{"compound": "W", "space_group": "Im-3m", "system": "S on W's site at the coherent twin boundary on (112)", "method": "r2SCAN meta-GGA", "remark": "not checked against measurements; the reference site may not be converged; a lower structure may be missing", "segregation energy at the site closest to the fault plane (negative = bound) [eV]": -0.251, "segregation energy at the lowest-energy site near the fault (negative = bound) [eV]": -0.759}
{"compound": "CH2NC* dissociation to CHNC* + H* at the (111) surface of nickel", "method": "harmonic transition-state theory on rev-vdW-DF2", "remark": "this method missed its lab check on barriers", "log₁₀ of the forward rate constant kf (s⁻¹) at 200 °C": 5.9, "log₁₀ of the forward rate constant kf (s⁻¹) at 300 °C": 7.0, "log₁₀ of the forward rate constant kf (s⁻¹) at 400 °C": 7.7, "common logarithm of the rate constant of the back reaction in s⁻¹ per site, at 300 °C and unit coverages": 8.3}